hybrid DFT (HSE06) predicts that Ca2NiAuN [P4/mmm, #123] has a formation enthalpy of -0.62 eV per atom.

PBEsol+D3(BJ) predicts that CdPbPAs [I212121] has a formation enthalpy of 0.19 eV per atom.

DFT (PBEsol) predicts that Cu3Se2 [R32, #155] has an elastic stiffness coefficient c33 of 109.7 GPa, an elastic stiffness coefficient c44 of 20.71 GPa, a Drude plasma energy ħω_p averaged over directions of 2.964 eV, a Drude ħω_p (ab-plane component) of 2.425 eV, a free-carrier plasma energy in the c direction of 3.820 eV and an orientationally averaged ρλ figure of merit of 14.21 10⁻¹⁶ Ω m².

DFT (PBEsol) predicts that Fr2RbBiF6 [Fm-3m, #225] has a volume of 23.7 Å^3/atom.

DFT (r2SCAN) predicts that Sc2VAlN [P4/mmm, #123] has an orientationally averaged ρλ figure of merit of 17.16 10⁻¹⁶ Ω m², a resistivity–mean free path product in the basal plane of 20.42 10⁻¹⁶ Ω m² and a ρλ product along [001] of 13.01 10⁻¹⁶ Ω m².

LDA (VWN) gives Li5Ga4 [P-3m1] a mean density of states in a window of roughly ±0.2 eV centred on EF of 0.136 states/eV per atom.

TASK gives MgAs2 [I4122, #98] a mh* (harmonic average over directions) of 0.423 m_e.

DFT (r2SCAN) gives CdB2O4 [Cccm, #66] (-1.6% [100] uniaxial strain) a calculated Eg of 3.71 eV.